First-principles data

We ran LDA on Zr4TiMg5 in P4/mmm and found that its calculated VBM–CBM gap is 0.0 eV.

When ZrAuCuIn in F-43m is calculated with PET-OMat-S (machine-learned potential), the volume per atom is 18 A^3/atom.

We ran PBEsol+DMFT on RuN3O3I in P63mc (cell parameters taken from RuN3O3Br) and found that its largest persistent d-electron local moment in the paramagnet is 0.000 μ_B and its largest instantaneous d-shell magnetic moment is 1.619 μ_B.

When C2Si3 in Imma is calculated with r2SCAN (remark: doubtful), the DOS within ~0.2 eV of E_F is 0.163 states/eV per atom.

When SrPtPb in P213 is calculated with PET-OMat-S (machine-learned potential), the heat of formation is -0.6 eV atom⁻¹.

When MnCu5As in P4/mmm is calculated with PBEsol (remark: doubtful), the magnetocrystalline anisotropy K per atom (K > 0 for an easy axis) is -0.012 meV per atom.

We ran PBEsol on HfRuRhIn in P-43m and found that its transverse acoustic velocity v_T in polycrystalline form is 2.719 km s⁻¹ and its θ_D from the mean sound velocity is 357.2 K.

When HfNbS3Te in P3m1 is calculated with r2SCAN+rVV10, the volume per atom is 23 A^3/atom.

When Sc3Al2Ga2N7 in R3m is calculated with PBEsol, the volume per atom is 10 A^3/atom.

We ran PET-OMat-S (machine-learned potential) on Ta4Nb7 in P-1 and found that its volume per atom is 18 A^3/atom.

We ran rev-vdW-DF2 on Ga5Al3Se7S in P3m1 (at 0.5 GPa) and found that its hole eff. mass (directional harmonic avg.) is 0.318 m_e.

We ran PBEsol+D3(BJ) on SbGaO2Se in P4mm (ε_biax = +1.5% in the (001) plane) and found that its strain energy is 5.362 meV per atom and its average in-plane stress (tensile positive) is 3.507 GPa.

When V4C2GaSn in P-6m2 is calculated with r2SCAN, the single-crystal elastic constant C33 is 301.7 GPa, the single-crystal elastic constant C44 is 123.5 GPa, the isotropic Poisson ratio (VRH) is 0.244, the polycrystalline longitudinal elastic wave velocity v_l is 6.851 km s⁻¹, the transverse acoustic velocity v_T in polycrystalline form is 3.988 km s⁻¹ and the θ_D from the mean sound velocity is 566.9 K.

We ran HSE06+D3(BJ) on CH3Br in P21/c (remark: doubtful) and found that its hole eff. mass (directional harmonic avg.) is 2.976 m_e.

We ran MS-PBEl on ZrNi2As2 in I4/mmm (cell parameters taken from ZrNi2P2) and found that its DOS within ~0.2 eV of E_F is 0.378 states/eV per atom.

We ran PET-OMat-S (machine-learned potential) on MgCu2-type YbPt2 and found that its heat of formation is -1.1 eV atom⁻¹.